Compound, Space group, Method, Result
C14H10O6U, C2/m, r²SCAN+rVV10, hole effective mass perpendicular to the ab plane 1.4 mₑ; hole effective mass along [100] 4.8 mₑ
C2H7N3O3, Pna21, r²SCAN+rVV10, hole mass along the b-axis 2.5 mₑ; hole eff. mass (c direction) 38 mₑ
InPaV2O8, I-4, r²SCAN, hole effective mass mh* in the (001) plane 4.1 mₑ; hole eff. mass (c direction) 1.1 mₑ
ZnPd(NH3)4(C2O4)2·4H2O, I222, r²SCAN+rVV10, hole effective mass along [100] 4.9 mₑ
In2AlCrSe6, C2/c, r²SCAN, hole mass along the b-axis 0.62 mₑ; hole eff. mass (4° from a) 0.67 mₑ; hole effective mass at 4° from the c* axis 4.9 mₑ
C12H12Cl2N2O4S, P-1, r²SCAN+rVV10, hole eff. mass (16° from a) 2.0 mₑ; hole effective mass at 6° from the c* axis 9.8 mₑ; hole effective mass mh* at 15° from [010] 13 mₑ
Rb4ICl3, I4/mmm, r²SCAN+rVV10, hole effective mass mh* in the (001) plane 1.3 mₑ
NiSc2GeO6, R3, r²SCAN+U, hole effective mass mh* in the (001) plane 12 mₑ; hole eff. mass (c direction) 4.7 mₑ
Rb2TlCd2F7, I4/mmm, r²SCAN, hole effective mass mh* in the (001) plane 1.3 mₑ
Cs5H3At2, C2/m, r²SCAN+rVV10, hole mass along the b-axis 3.0 mₑ; effective hole mass along a direction tilted 10° from the normal to the b–c plane 5.8 mₑ; hole effective mass at 10° from the c axis 43 mₑ
Y4PdO7, P-1, r²SCAN, hole eff. mass (c direction) 0.91 mₑ
CuScS2, C2/m, r²SCAN, m*h (21° off [101]) 0.60 mₑ; hole effective mass at 21° from the c axis 0.94 mₑ; hole mass along the b-axis 1.3 mₑ